Simulation summary

compound	symmetry	case	functional	remark	atomic volume [Å³ per atom]
Ag2SiTe3	Imm2	-	PBEsol	-	29.5
TaV2MoO6	#146	-0.8% (0001) biaxial strain	r2SCAN	doubtful	10.6
TiMoCo3Pt3	P-4m2	-0.75% biaxial strain in the (001) plane	PBEsol	-	13.1
Cr2Pt9Cu	#123	-	PBEsol	-	14.3